Computed values

compound  symmetry  case  theory  remark  specific surface energy [J m-2]
Cu2O  Pn-3m  (111) surface, 9.8 Å film  PBE  doubtful: it includes the strain energy of another functional's geometry  0.71
MgZnO2  R-3m  (11-20) surface, 6.1 Å film  CHGNet 0.3.0+D3(BJ) (machine-learned potential)  -  1.89
orthorhombic SnGeO4  Cmmm  (010) slab, 6.6 Å film  r²SCAN  doubtful: it includes the strain energy of another functional's geometry  1.16
hexagonal CoNi  P-6m2  (11-20) slab, 6.1 Å film  PBEsol  -  2.92